First-principles data

[RPBE//r2SCAN+rVV10] initially bare monoclinic WO3(001), after replacing 3.7 O per nm² by 2 Br each, reaction O(surface) + Br2(g) → 2 Br(surface) + 1/2 O2(g), 1.08 nm² cell (remark: not checked against measurements): coverage-averaged reaction energy, 0 → this coverage = 1.67 eV
[RPBE] F impurity at the bcc-W Σ19(116)[1-10] STGB, A = 0.62 nm² per solute (remark: only its sign in r2SCAN was checked against measurements): Rice-Wang change in work of separation per solute atom, solute left in its as-cleaved position (negative if embrittling) = -3.07 eV
[HISS] Si dangling bond (backed by two Si and one O) with Sb in place of the Si near the interface of HfO2/SiO2 on Si(001), interface 4 (lower Si(001) face in contact with SiO2), 0.5 Å into the Si (remark: one site in one model; not checked against measurements): passivation reaction energy (negative if exothermic) exchanging atoms with rhombohedral Sb and Si (Fermi level at mid-gap of Si) = 0.03 eV
[RPBE//rev-vdW-DF2] reaction Al(iPr-amd)(C2H5)* → Al(iPr-amd)* + C2H5* on Al-terminated NiAl(100), iPr-amd: N,N'-diisopropylacetamidinate (remark: the barrier may be far too high, as the top wasn't joined to the reactant; no saddle, as the path falls straight to the products): forward barrier on the proposed reaction coordinate, measured from the adsorbed reactant = 0.20 eV
[DD-PBE0 on HSE06 geometries] alpha-Al2O3 (R-3c), Ge on Al's site next to Mg on Al's site, charge -1, spin 1/2, about C3 symmetry, nucleus: Mg with 6 O at 1.95 to 2.11 Å, part of the defect, 2.72 Å from the atom with the most spin (remark: this charge is never the stable one; the isotropic part lacks core polarization): A_iso(²⁵Mg) = 0.38 MHz, axial component b of the ²⁵Mg hyperfine tensor (A_∥ = A_iso + 2b) = -0.11 MHz
[r²SCAN] cubic silicon (Si) (Fd-3m), Be interstitial at the 90° Shockley partial dislocation, Burgers vector 1/6⟨112⟩, line along ⟨110⟩, glide plane (111), core structure: glide set, with the single-period reconstruction, one defect per 15.4 Å of line: shortest interatomic distance from Be in the bulk crystal (charge state +1) = 2.29 Å, Löwdin partial charge of Be in the bulk for the +1 charge state = 1.52 e, Hirshfeld magnetic moment of Be in the bulk in charge state +1 = 0.21 Bohr magnetons
[HSE] monoclinic zirconia, fluorine-chlorine pair (F_O–Cl_O), charge -1, spin 1/2, on the O site with 3 Zr at a mean 2.09 Å and the O site with 3 Zr at a mean 2.09 Å, about C1 symmetry, nucleus: O with 4 Zr at 2.15 to 2.26 Å, 3.81 Å from the atom with the most spin (remark: this charge is never the stable one): ¹⁷O A_iso = -0.93 MHz, ¹⁷O dipolar hyperfine coupling T (A∥ = a_iso + 2T) = -3.45 MHz, electric quadrupole interaction constant eQV_zz/h of O-17 = -0.60 MHz, asymmetry parameter of the electric-field-gradient (EFG) tensor = 0.37, Voronoi atomic spin population ρ = 0.037 electrons, PAW-sphere p spin population of the atom = 0.011 electrons
[HSE] rhombohedral lanthanum aluminate, tungsten in an interstitial position (remark: the guest may have taken a host atom's site): W–O nearest-neighbour bond length for charge +6 = 1.81 Å, W–O nearest-neighbour bond length for charge +5 = 1.89 Å, W–O nearest-neighbour bond length for charge +4 = 1.95 Å
[HSE06 on r2SCAN geometries] amorphous gallium zinc oxide with an atomic Ga:Zn ratio of 1:2, H atom (neighbours Zn at 1.65 Å (which has 3 O), Zn at 1.71 Å (3 O); nearest O at 2.91 and 2.96 Å) at an O vacancy holding one H (charge 0; as H on metal; the missing O was bonded to 1 Ga and 2 Zn; nearest metals Zn at 1.7 Å, Ga at 1.9 Å, Zn at 2.3 Å, Zn at 3.2 Å and Zn at 3.4 Å) (remark: a learned potential made the glass; it may ionize in a larger cell; this form is never the stable one in HSE06): s-projected atomic spin population (PAW sphere) = 0.038 electrons
[DD-PBE0 + transition-state theory with r2SCAN prefactors] interstitial H in a non-crystalline In-Ga-Zn mixed oxide (In:Ga:Zn = 1:2:1 by moles of metal), sample #8, 171 atoms (remark: a learned potential made the glass; the activation energy is too high, to judge by measurements): diffusion activation energy of the defect (charge state +1, 100–400 °C) = 1.44 eV, log₁₀(D₀ / cm² s⁻¹) for charge state +1, 100–400 °C = -1.3
[binary-encounter-Bethe (BEB) theory on G0W0 levels//ωB97X-D3(BJ)] gaseous Mg(thd), name: (2,2,6,6-tetramethyl-3,5-heptanedionato)magnesium (remark: not checked against measurements): electron energy at the peak of the ionisation cross section = 72 eV
[PBEsol on HSE06 geometries] wurtzite aluminum nitride (P6_3mc), titanium-oxygen pair (Ti_Al–O_N), charge +1, spin 1/2, about Cs symmetry, nucleus: Ti with 3 N at 1.94 to 2.07 Å and 1 O at 2.10 Å, part of the defect and with the most spin (remark: transition-metal guests' couplings missed their lab check; much of the isotropic part may be the PAW potential's error; the orbital term is left out, and may be large): ⁴⁷Ti isotropic hyperfine coupling constant = 29.2 MHz
[PBEsol ΔSCF on r2SCAN+rVV10 geometries] pristine Co(0001), surface Co atom (bonded to 9 Co, and to Cl and Mo of the adsorbate; 0.1 Å above the adsorbate-free surface's top heavy atom; one of 2 alike) beside the adsorbed product of the step MoCl3* → MoCl2* + Cl* (earlier: MoCl5 dissociates at its bond to Cl, then the fragment gives Cl to the face), adsorbate coverage of 1.19 per nm² (remark: its lab check passed, but had no case like this; its calibration, in a metal, may not carry over; the product may have lower forms; about the mean of a spin-split line): Co 2p3/2 binding energy (referenced to the Fermi level, calibrated to one measured line) = 778.19 eV
[r²SCAN] hexagonal tantalum diboride (TaB2) (P6/mmm), manganese atom occupying a boron lattice site (remark: not checked against measurements; the ideal crystal is unstable in this method): solution energy of Mn relative to bulk Mn and bulk B = 1.52 eV
[RPBE ΔSCF on r2SCAN+rVV10 geometries] Ru(0001) surface with a monolayer of hydrogen adsorbed at fcc hollow sites, Mo atom (in C12H31MoN4, which has no bond to the surface; bonded to 4 N) of reacted Mo(NtBu)2(NMe2)2 (turned into C12H31MoN4 (with H from the slab, with no bond to the surface)), adsorbate coverage of 0.63 per nm² (remark: not checked against measurements; other products may be lower; a charge-transfer final state, so the main line may lie higher; less sure for a transition metal in a compound): core-level Mo 3d5/2 binding-energy shift (relative to Mo bonded to 4 N in gaseous Mo(NtBu)2(NMe2)2, after adding the adsorbate-free surface's work function) = 0.15 eV
[r²SCAN] cubic gallium phosphide (GaP) (F-43m), Ni interstitial at the perfect screw (0°) dislocation, Burgers vector 1/2⟨110⟩, line along ⟨110⟩, core structure: glide set, reconstructed with a double period, one defect per 15.4 Å of line (remark: not checked against measurements): ε(0/-2) − E_VBM,bulk at the core = 1.21 eV, bulk defect level (+1/0) above E_v = 0.22 eV